{"compound": "Ga6Sr5O14", "space_group": "P21/c, no. 14", "system": "Mg at the Ga position, 4e (0.27, 0.09, 0.75), under optimal growth conditions for forming this defect", "method": "r2SCAN with HSE06 band edges", "midgap formation energy [eV]": 0.61}
{"compound": "thortveitite (Sc2Si2O7)", "system": "Cl at the O position, growth environment most conducive to this defect, lattice site 2c (0, 0, 0.5)", "method": "r2SCAN with HSE06 band edges", "midgap formation energy [eV]": 1.17}
{"compound": "SrMg2N2", "space_group": "P-3m1", "system": "Fe on Mg's site, in the growth that favours it most", "method": "r2SCAN with HSE06 band edges", "midgap formation energy [eV]": 0.98}
{"compound": "BaMgAsF", "space_group": "P4/nmm", "system": "Mg on Ba's site, in the growth that favours it most", "method": "r2SCAN with HSE06 band edges", "midgap formation energy [eV]": 1.18}
{"compound": "SrHg2O2Cl2", "space_group": "P21/c", "system": "Cl on O's site, site 4e at 0.33 0.08 1.0, in equilibrium with the phases into which the crystal would decompose", "method": "r2SCAN with HSE06 band edges", "midgap formation energy [eV]": 0.56}
{"compound": "InMg2PN4", "space_group": "Pmn21, no. 31", "system": "native In interstitial, assuming phase equilibrium with the bulk decomposition products", "method": "r2SCAN with HSE06 band edges", "remark": "further charges may be stable", "midgap formation energy [eV]": 4.84}
{"compound": "PtZnF6", "space_group": "R-3, no. 148", "system": "Co at the Zn position, defect formation energy minimized over growth conditions", "method": "r2SCAN with HSE06 band edges", "remark": "further charges may be stable", "midgap formation energy [eV]": 0.00}
{"compound": "BaZrN2", "space_group": "P4/nmm", "system": "interstitial Ba, in the growth that favours it most", "method": "r2SCAN with HSE06 band edges", "remark": "further charges may be stable", "midgap formation energy [eV]": 1.58}
{"compound": "Ba3BO3As", "space_group": "P63/mmc, no. 194", "system": "Sm at the Ba position, 2b (0 0 0.25), allowed μi giving the lowest defect E_form", "method": "r2SCAN with HSE06 band edges", "remark": "further charges may be stable", "midgap formation energy [eV]": 0.61}
{"compound": "α-AlLi5O4", "system": "Si at the Al position, defect formation energy minimized over growth conditions", "method": "r2SCAN with HSE06 band edges", "midgap formation energy [eV]": -0.79}
{"compound": "Ba3V2O18P4", "space_group": "P-1, no. 2", "system": "native Ba interstitial, assuming phase equilibrium with the bulk decomposition products", "method": "r2SCAN with HSE06 band edges", "remark": "further charges may be stable", "midgap formation energy [eV]": 1.68}
{"compound": "Bi4V2O11", "space_group": "P-1", "system": "Sn on Bi's site, site 2i at 0.26 0.09 0.35, in the growth that favours it most", "method": "r2SCAN with HSE06 band edges", "remark": "further charges may be stable", "midgap formation energy [eV]": 0.84}
{"compound": "Ga2Ba4O7", "space_group": "P21/c, no. 14", "system": "interstitial H, defect formation energy minimized over growth conditions", "method": "r2SCAN with HSE06 band edges", "midgap formation energy [eV]": 0.54}
{"compound": "HfSnO4", "space_group": "Cmmm", "system": "Nb on Hf's site, in the growth that favours it most", "method": "r2SCAN with HSE06 band edges", "remark": "further charges may be stable", "midgap formation energy [eV]": -0.96}
{"compound": "Al2Mg3Si3O12 garnet", "system": "Ti at the Al position, defect formation energy minimized over growth conditions", "method": "r2SCAN with HSE06 band edges", "midgap formation energy [eV]": 0.02}
{"compound": "ordered Zr0.5Ti0.5O2", "space_group": "P2/c, no. 13", "system": "Al at the Ti position, defect formation energy minimized over growth conditions", "method": "r2SCAN with HSE06 band edges", "midgap formation energy [eV]": 0.63}
{"compound": "α-GeTe", "space_group": "R3m, no. 160", "system": "Mn at the Ge position, defect formation energy minimized over growth conditions", "method": "r2SCAN+rVV10 with HSE06 band edges", "midgap formation energy [eV]": 0.38}
{"compound": "VNaO2F2", "space_group": "P21, no. 4", "system": "F on the O site, Wyckoff site 2a, (x, y, z) = (0.41, 0.51, 0.86), atomic chemical potentials minimizing the defect formation energy", "method": "r2SCAN with HSE06 band edges", "remark": "further charges may be stable; Its formation energy is below zero at every Fermi level, so either the crystal takes up this defect in bulk, or a competing phase that would limit it isn't listed", "midgap formation energy [eV]": -1.11}
{"compound": "NbCuO3", "space_group": "P21/c, no. 14", "system": "native O interstitial, defect formation energy minimized over growth conditions", "method": "r2SCAN with HSE06 band edges", "remark": "further charges may be stable", "midgap formation energy [eV]": 1.99}
{"compound": "ordered Cd0.5Zn0.5Te", "space_group": "Cm, no. 8", "system": "Mn at the Zn position, Wyckoff site 2a, (x, y, z) = (0.49, 0, 0.49), atomic chemical potentials minimizing the defect formation energy", "method": "r2SCAN+rVV10 with HSE06 band edges", "midgap formation energy [eV]": 0.00}
{"compound": "Nb9O25P", "space_group": "I-4, no. 82", "system": "Cl at the O position, 8g position, fractional coordinates 0.18, 0.78, 0.02, growth environment where the defect forms most readily", "method": "r2SCAN with HSE06 band edges", "remark": "further charges may be stable; By its imaginary polar vibration the perfect crystal would distort at 0 K, and these numbers are for the undistorted form", "midgap formation energy [eV]": -0.42}
{"compound": "brookite TiO2", "space_group": "Pbca", "system": "Cl on O's site, site 8c at 0.18 0.51 0.35, in the growth that favours it most", "method": "r2SCAN with HSE06 band edges", "remark": "further charges may be stable", "midgap formation energy [eV]": 0.22}
{"compound": "wolframite-type VInO4", "space_group": "P2/c, no. 13", "system": "vanadium on the In site, defect formation energy minimized over growth conditions", "method": "r2SCAN with HSE06 band edges", "remark": "further charges may be stable", "midgap formation energy [eV]": -1.19}
{"compound": "Tl3BSe3", "space_group": "P21/m, no. 11", "system": "native B interstitial, defect formation energy minimized over growth conditions", "method": "r2SCAN+rVV10 with HSE06 band edges", "remark": "further charges may be stable", "midgap formation energy [eV]": 2.48}